compound	space group	system	method	result
β-Ga2O3	C2/m	Li on Ga's site, charge 0, spin 1, on the Ga site with 4 O at a mean 1.84 Å, about C1 symmetry, nucleus: Li with 4 O at 1.81 to 1.97 Å, part of the defect, 1.97 Å from the atom with the most spin	DD-PBE0 on HSE06 geometries	isotropic ⁷Li hyperfine coupling a -2.97 MHz; axial ⁷Li hyperfine coupling b (A∥ = a + 2b) -1.55 MHz; quadrupole coupling eQVzz/h of ⁷Li 0.19 MHz; net spin on the atom (in its Voronoi cell) -0.005 electrons
diamond (carbon)	-	lithium substitutional, charge -1, spin 1, about Cs symmetry, nucleus: Li with 6 C at 1.68 to 2.45 Å, part of the defect, 1.81 Å from the atom with the most spin	DFT-HSE06	isotropic ⁷Li hyperfine coupling a -1.99 MHz; axial ⁷Li hyperfine coupling b (A∥ = a + 2b) -3.18 MHz; quadrupole coupling eQVzz/h of ⁷Li 0.64 MHz; field-gradient asymmetry η 0.15; net spin on the atom (in its Voronoi cell) 0.192 electrons; net s spin on the atom (in its PAW sphere) 0.001 electrons
InGaZnO4	P2/m	Li on Zn's site next to interstitial F, Ga and Zn ordered in rows, charge +1, spin 3/2, about C1 symmetry, nucleus: Li with 1 F at 1.87 Å and 3 O at 1.94 to 2.22 Å, part of the defect, 2.41 Å from the atom with the most spin	r2SCAN on HSE06 geometries	isotropic ⁷Li hyperfine coupling a -0.47 MHz; axial ⁷Li hyperfine coupling b (A∥ = a + 2b) 0.61 MHz; quadrupole coupling eQVzz/h of ⁷Li -0.26 MHz; net spin on the atom (in its Voronoi cell) 0.002 electrons